DFT results

Task: estimate the r2SCAN+SOC result for Zr6In2N (111) (No. 225) (20.6-Å-thick slab) (remark: doubtful: it includes the strain energy of another functional's geometry).
Answer: surface energy σ 1.66 J m⁻²

Q: What does r²SCAN give for nitrogen-site carbon (C_N) in Ga4NAs2Sb (No. 121) (1 in every 4 substituted)?
A: The theoretical widest DOS gap near the Fermi level E_F is 0.642 eV and the theoretical energy of the lowest unoccupied state relative to the highest occupied state is 0.000 eV.

Q: What does HSE give for Ba2ZnSn (010) (No. 11) (14.4-Å-thick slab)?
A: The VBM depth below vacuum is 2.60 eV.

Task: estimate the PET-OMat-S (machine-learned potential) result for scandium-site hafnium (Hf_Sc) in Sc2RhGa8 (No. 65) (1 in every 6 substituted).
Answer: ΔE_sub 0.48 eV

Task: estimate the r²SCAN result for boron-site germanium (Ge_B) in Sr3B2O6 (No. 167) (1 in every 8 substituted).
Answer: ΔE_sub 4.26 eV

Task: estimate the HSE result for CrPd4Au4 (No. 139) (remark: not the ground state).
Answer: average DOS within approximately ±0.2 eV of the Fermi level 0.371 states/eV per atom, spin polarization near E_F 35.68 % and highest spin magnetic moment among all atomic sites 3.868 Bohr magnetons

Q: What does r²SCAN give for MgZrAg (No. 129)?
A: The average DOS within approximately ±0.2 eV of the Fermi level is 0.339 states/eV per atom.

Task: estimate the GGA-PBEsol result for Ti4Co3Pd (11-20) (No. 166) (4.2-Å-thick slab).
Answer: surface energy σ 1.79 J m⁻²

Task: estimate the DFT-LDA result for Sr2CuPd (No. 8).
Answer: average DOS within approximately ±0.4 eV of the Fermi level 0.582 states/eV per atom

Q: What does r²SCAN give for Ta3TiC4 (100) (No. 139) (11.0-Å-thick slab)?
A: The theoretical band-gap energy is 0.00 eV.

Task: estimate the SOGGA result for neutral hydrogen in an interstitial position (H_i) in Zr6RuSn2 (No. 189) (relative to the pure elements, supercell of 27 atoms) (remark: doubtful: it includes the strain energy of another functional's geometry).
Answer: formation energy E_f -0.87 eV

Q: What does PET-OMat-S (machine-learned potential) give for the neutral phosphorus vacancy (V_P) in NaInP (No. 12) (relative to the pure elements, supercell of 36 atoms)?
A: The formation energy E_f is 1.29 eV.

Task: estimate the GGA-PBEsol result for germanium-site phosphorus (P_Ge) (site 1 of 2) in ordered Ge0.25Si0.75 (No. 115) (1 in every 12 substituted) (remark: doubtful).
Answer: ΔE_sub 0.14 eV

Q: What does SCAN+rVV10 give for the (101) surface of V3Ni2 (I4/mmm) (9.9 Å film)?
A: The theoretical band-gap energy is 0.00 eV.

Task: estimate the SCAN result for InGaSeS (No. 46) (remark: doubtful: the gap is so narrow that the bands may be crossed or inverted).
Answer: theoretical band-gap energy 0.07 eV

Q: What does WC give for magnesium-site ruthenium (Ru_Mg) in chalcopyrite MgSiP2 (No. 122) (1 in every 10 substituted) (remark: doubtful: it includes the strain energy of another functional's geometry)?
A: The ΔE_sub is 2.27 eV.